Crystal & Case & Theory & Remark & Result \\
\hline
the reaction Mo(PF3)6* → Mo(PF3)5* + PF3* on Mo(110) precovered with 4.6 H per nm² & 1.75 nm² cell & r2SCAN+rVV10//rev-vdW-DF2 & the same calculation in rev-vdW-DF2 missed its lab check on clean surfaces' barriers; any barrier to entering the layer is left out; only an estimate, as no saddle converged & transition-state energy relative to the gas-phase reactant -0.81 eV \\
RuCl2(CO)3(a) → RuCl(CO)3(a) + Cl(a) on the Ru(0001) surface with a preadsorbed zinc density of 15.7 atoms/nm² & lateral cell area: 1.02 nm² & optB88-vdW//rev-vdW-DF2 & the same calculation in rev-vdW-DF2 missed its lab check on clean surfaces' barriers & transition-state energy relative to the gas-phase reactant -2.17 eV; ΔE$_a$,app (covered − clean), with gas-phase reference states 2.55 eV \\
splitting of surface-bound HCOOH into surface-bound COOH and H on the rhodium (111) surface already carrying 1.9 cyclopentadienyl ligands per square nanometer & A = 1.57 nm² & rev-vdW-DF2 & this method missed its lab check on clean surfaces' barriers; any barrier to entering the layer is left out & transition-state energy relative to the gas-phase reactant -0.25 eV \\
elementary step CH$_3$OH* → CH$_2$OH* + H* on Cl-covered Ir(111) with 7.8 preadsorbed Cl atoms per nm² & A = 1.03 nm² & r2SCAN+rVV10//rev-vdW-DF2 & the same calculation in rev-vdW-DF2 missed its lab check on clean surfaces' barriers; the barrier may be too high, as the path starts above the reactants' lowest state; the layer rearranges into a higher form than its reference, and a lower one may exist; the search may have missed a lower arrangement of the layer & transition-state energy relative to the gas-phase reactant 0.35 eV; ΔE$_a$,app (covered − clean), with gas-phase reference states 0.50 eV \\